Calculated properties

compound, symmetry, case, method, result
MoPN, P3m1, temperature: 300, Boltzmann equation in PBEsol, "average phonon thermal conductivity at 300 K from Boltzmann transport with the PBEsol functional 96.92 W/m·K; smallest eigenvalue of κ_lat (PBEsol, phonon BTE, T = 300 K) 85.26 W/m·K; κL,max/κL,min at 300 K from the PBEsol phonon BTE 1.41; phonon ⟨Γ/ω⟩ at 300 K (PBEsol, BTE) 0.2 %; ratio of off-diagonal to total phonon thermal conductivity at 300 K in a PBEsol BTE calculation 0.0 %"
PrB3O6, C2/c, temperature: 300, Boltzmann equation in PBEsol, "average phonon thermal conductivity at 300 K from Boltzmann transport with the PBEsol functional 5.16 W/m·K; smallest eigenvalue of κ_lat (PBEsol, phonon BTE, T = 300 K) 3.04 W/m·K; κL,max/κL,min at 300 K from the PBEsol phonon BTE 2.95; phonon ⟨Γ/ω⟩ at 300 K (PBEsol, BTE) 1.8 %; ratio of off-diagonal to total phonon thermal conductivity at 300 K in a PBEsol BTE calculation 8 %"
CaHfO3, Cmcm, temperature: 300, Boltzmann equation in PBEsol, average phonon thermal conductivity at 300 K from Boltzmann transport with the PBEsol functional 7.56 W/m·K
omeiite (OsAs2), Pnnm, -, Boltzmann equation in PBEsol, average phonon thermal conductivity at 300 K from Boltzmann transport with the PBEsol functional 31.32 W/m·K